Computed values

| Crystal | Symmetry | Case | Theory | Remark | Result |
|---|---|---|---|---|---|
| BiSF | Pnma | point defect V_F^0, pure-element reservoirs, 24-atom supercell | r2SCAN+D3(BJ) | - | formation energy E_f 4.53 eV |
| V4MoCr3 | Pmmm | point defect Cr_Mo^0, pure-element reservoirs, 32-atom supercell | PBEsol | - | formation energy E_f 0.00 eV |
| TiRh2Si | I4/mmm | neutral Ti-on-Rh antisite, 32-atom cell, from the pure elements | PET-MAD-S 1.6 (machine-learned potential) | - | formation energy E_f 1.26 eV |
| Ca2RhZn3 | P63/mmc | - | PBEsol | without LO-TO splitting | highest Γ-point phonon frequency 218 1/cm |